Calculated properties

Formula, Space group, Case, Functional, Remark, Result
amorphous Al2O3 surface with an OH density of 7.2 nm⁻², -, "MoO2Cl2 adsorbed on a full inhibitor layer of 2,2,6,6-tetramethyl-3,5-heptanedione (enol) (bound by Hthd + OH* → C11H19O2* + H2O; 1.8 per nm²), less one molecule per cell,, 1.11 nm² supercell, gas pressure 10 Pa", transition-state theory on r2SCAN+rVV10, not checked against measurements; one patch of a glass that a learned potential made; the slab has a lower form; with estimated vibrations, "log10 θ_mol,eq (fractional, non-reactive) at 400 °C -1.2"
"V_O defect in the interface region of a-SiO2 on a-InGaZnO4, interface model 2", -, "1.8 Å into the amorphous SiO2 from interface 1, total charge +1, reaction: among the atoms of Si-H-Si, a step that breaks In-O, In-O, Zn-O, O-Si and Si-H and forms In-O, In-O, Si-Si and O-H", r2SCAN + harmonic transition-state theory, "one path at one site in one model; a more direct path may be much lower; more than one step, with one saddle converged; the products have a lower arrangement; only H's modes are counted; no tunnelling; not checked against measurements", k_H/k_D for the reverse reaction at 125 °C 4.0; k_H/k_D for the reverse reaction at 400 °C 2.4
CH3C(O)CHC(CH2)O adsorbate on Mo(321), -, -, rev-vdW-DF2, -, total net Bader charge summed over the adsorbate atoms -1.86 e; work function change upon adsorption at one adsorbate per 1.11 nm² -0.17 eV; maximum harmonic vibrational wavenumber of the adsorbate 3041 1/cm
gas-phase dissociative electron attachment e⁻ + GeH3Et → GeH3 + C2H5⁻, -, -, B2GP-PLYP-D3(BJ)//ωB97X-D3(BJ), not checked against measurements, thermochemical reaction threshold ΔE(0 K) 3.49 eV
am-In2O3, -, "O atom (bonded to 4 In; 2.68 Å from the defect) at an O vacancy holding two H (charge 0; as two H on metals; the missing O was bonded to 4 In; nearest metals In at 2.0 Å, In at 2.1 Å, In at 2.9 Å, In at 3.2 Å and In at 3.6 Å)", DFT-r2SCAN, not checked against measurements; a learned potential made the glass; the structure isn't a minimum in HSE06; with the core hole its sign may differ, "O 1s binding energy shift in the initial-state approximation, relative to the O mean in the pristine film 0.80 eV; initial-state ΔBE(O 1s) vs. the same atom without the defect 0.00 eV"
"H-covered Si(001)-2×1, with one Ge atom just under the site", -, "reaction SiH4(g) + H* → SiH3* + H2(g) (exchange with a surface group; the molecule's Si atom gives one of its own H atoms to the leaving group, and takes the surface's) at a surface Si atom, in-plane supercell area 2.36 nm²", r2SCAN+rVV10, not checked against measurements, "reactant adsorption energy (negative if bound) -0.19 eV; reaction energy from separated reactants to separated products -0.17 eV; E_rxn with the gaseous product still adsorbed, relative to the separated reactants -0.19 eV; energy needed to release the adsorbed product into the gas phase 0.02 eV"
pristine W(110), -, "C atom (in C6H5CoO; bonded to H, 2 C and Co; one of 5 alike) of reacted CoCp(CO)2 (split into C6H5CoO (on W) and CO (on W)), surface concentration Γ = 0.88 nm⁻²", r2SCAN ΔSCF on r2SCAN+rVV10 geometries, not checked against measurements; other products may be lower, "core-level C 1s binding-energy shift (relative to C bonded to H, 2 C and Co in gaseous CoCp(CO)2, after adding the adsorbate-free surface's work function) -1.41 eV; initial-state part of the C 1s shift (relative to C bonded to H, 2 C and Co in gaseous CoCp(CO)2, after adding the adsorbate-free surface's work function) 0.77 eV; final-state (screening) part of the C 1s shift (relative to C bonded to H, 2 C and Co in gaseous CoCp(CO)2, after adding the adsorbate-free surface's work function) -2.18 eV"
the gas-phase reaction GeCl3(NCO) → GeCl3 + NCO, -, -, r2SCAN-D4//PBE0-D3(BJ), not checked against measurements, BDE at 298 K 357.8 kJ/mol
InAs (F-43m) with a substitutional germanium concentration of 1.1×10²¹ cm⁻³ (6.25% of the arsenic sublattice), -, "ordered doping with neutral centers, lattice parameters constrained to undoped r2SCAN+rVV10 values, excluding spin-orbit coupling", DFT-r2SCAN, not checked against measurements, free holes per dopant 1
the reaction AlH(CH3)2Cl* → AlH(CH3)Cl* + CH3* on Al/Ir-terminated IrAl(110), -, -, harmonic transition-state theory on optB88-vdW//rev-vdW-DF2, "the same calculation in rev-vdW-DF2 missed its lab check on barriers; a bond is so stretched that an adsorbate may be little more than its pieces; the barrier may be far too high, as the path may not begin at the reactant's lowest pose; no saddle, as the path falls straight to the products", "log10 k_fwd (s⁻¹) at 200 °C 11.1; log10 k_fwd (s⁻¹) at 300 °C 11.5; log10 k_fwd (s⁻¹) at 400 °C 11.8; log10 k_b (s⁻¹ per site, unit coverages) at 300 °C 6.6"
Si-I, -, "C-As pair (C(Si)–As(Si)), lowest-energy configuration for each charge state", DFT-HSE06, the pair may not be bound, "ΔE^f (q = +1, E_F = E_v, hydrostatic, ΔV/V_0 = -1.5%) -200 meV; ΔE^f (q = +1, E_F = E_v, hydrostatic, ΔV/V_0 = +1.5%) 192 meV; formation energy shift for q = +1 at E_F = E_V under -2% in-plane biaxial strain on (001), energetically preferred orientation -249 meV; formation energy shift for q = +1 at E_F = E_V under +2% in-plane biaxial strain on (001), energetically preferred orientation 482 meV; formation enthalpy change of the defect in charge state +1 with uniaxial loading along [110] to -1% strain, preferred orientation, Fermi energy at the valence-band edge -9 meV; formation enthalpy change of the defect in charge state +1 with uniaxial loading along [110] to +1% strain, preferred orientation, Fermi energy at the valence-band edge 110 meV"
"the aqueous conversion of [Cu(C3H2O4)2(H2O)]³⁻ (T-shaped, singlet, ligand bound by 2 carboxyl O) to [Cu(C3H2O4)2(H2O)]³⁻ (tetrahedral, singlet, ligand bound by 3 carboxyl O)", -, "ligand, in any protonation state: malonate", r2SCAN-D4/SMD//B3LYP-D4 with no outer waters, not checked against measurements, standard ΔG at 25 °C 3.9 kJ/mol
zinc-blende GaAs, F-43m, "interstitial W, in its lowest form at each charge", DFT-r2SCAN, -, "principal value of the isotropic elastic dipole tensor, P, for q = 0 (positive = expansive) 3.6 eV"
gas-phase dissociative electron attachment e⁻ + AlMe2(OCH2CF3) → AlMe2⁻ + OCH2CF3, -, -, ωB97M-V//ωB97X-D3(BJ), not checked against measurements, thermochemical reaction threshold ΔE(0 K) 4.33 eV
β-Si3N4(0001) with 6.0 NH2 and 6.0 NH per nm², -, "band of the N-H stretch of weakly hydrogen-bonded NH bonded to two Si (2 modes per cell) at the reacting site before the step N-H* + MoCl5 → N-MoCl4* + HCl, 1.5 nm² cell", DFT-PBEsol, not checked against measurements, per-cell infrared absorption intensity for light polarized normal to the surface 37 km/mol
NbNiB2, Pnma, "r2SCAN structure, axes b < a < c", r2SCAN + SOC + Boltzmann transport with a constant mean free path, the same calculation in r2SCAN missed its lab check; so anisotropic that a polycrystal's value can lie far from the mean, apparent Hall density at T = 295 K based on the magnitude of the average R_H 4.12 ×10²² cm⁻³; ratio of Hall mobility to mean free path (in nm) at 295 K 0.669 cm2/V·s
SiN adsorbate on Ir(211), -, -, optB88-vdW//rev-vdW-DF2, the same calculation in rev-vdW-DF2 missed its lab check, "formation energy (gas-phase references: NH3, SiH4, H2) -1.52 eV"
the reaction SiCl2OC(CH3)(CHC(CH3)(O))* → acac* + SiCl2* on Ru/Si-terminated CsCl-type RuSi(110), -, acac: acetylacetonate, optB88-vdW//rev-vdW-DF2, the same calculation in rev-vdW-DF2 missed its lab check, energy barrier for the surface reaction from the adsorbed initial state 1.09 eV
isolated neutral Ti–Pd diatomic system, -, "lowest electronic state found, relative to the separated-atom limit", scalar-relativistic MP2, not checked against measurements, interatomic potential at 0.3 Å 6845.4 eV; interatomic potential at 0.35 Å 4587.9 eV; interatomic potential at 0.4 Å 3206.6 eV; interatomic potential at 0.45 Å 2310.5 eV; interatomic potential at 0.5 Å 1706.5 eV; interatomic potential at 0.6 Å 974.4 eV
the gas-phase dissociation SiMe2Ph → SiMe2 + Ph, -, -, r2SCAN-D4//ωB97X-D3(BJ), not checked against measurements, bond dissociation energy D_0 3.29 eV
HfO2 in non-crystalline form, -, "reaction Hf-O + H2O → Hf-OH + H-O of one molecule with one Hf-O bond, for one 2.21 Å bond chosen as representative, with 6 O around the Hf under attack and 4 Hf around the leaving O, at 92°, 97° and 121° to the bond", rev-vdW-DF2 on r2SCAN+rVV10 geometries, not checked against measurements; a learned potential made the glass; other bonds change too; the search is unsure in glasses with a metal, E(pre-reaction complex) − E(empty glass) − E(free molecule) 0.99 eV
"(Mg, F) co-doped anatase TiO2 (1 Mg_Ti + 2 F_O in 16 f.u.)", -, "space group C2, fully optimized lattice, most stable atomic arrangement found", DD-PBE0 on r2SCAN+rVV10 geometries, not checked against measurements, calculated electronic band gap 3.60 eV
gaseous Re(OH)4⁺, -, "singlet, cation of: tetrahydroxorhenium", PBE0-D3(BJ)//ωB97X-D3(BJ), -, "singlet–triplet splitting ΔE_ST (triplet minus singlet, no ZPE) 0.25 eV"
amorphous indium zinc oxide with an atomic In:Zn ratio of 1:2, -, "Zn atom (bonded to 4 O; 3.96 Å from the defect) at interstitial H (charge +1; as a hydroxyl; nearest metals Zn at 2.4 Å, Zn at 2.6 Å, Zn at 2.6 Å, In at 2.7 Å and Zn at 2.8 Å)", LAK on r2SCAN geometries, "such values missed their lab check; a learned potential made the glass; the sign means little, as η is near 1", ⁶⁷Zn quadrupolar coupling constant C_Q 21.9 MHz